Task: estimate the LDA result for untwisted (0°) bilayer GaS under in-plane interlayer translation from AbbA BccB to AbbA CaaC (at -4% biaxial strain, sites lettered from the bottom, anions in capitals) (remark: not checked against measurements).
Answer: lattice constant (fixed at the lone layer's with this strain) 3.391 Å, change in the electrostatic potential step (vacuum above minus below) 45.9 mV, switchable 2D polarization (half the magnitude of the change in the vertical dipole per area) 0.203 pC/m, sliding barrier 10.15 meV per unit cell, sliding barrier per area 1.019 meV/Å² and peak interlayer shear stress 265 MPa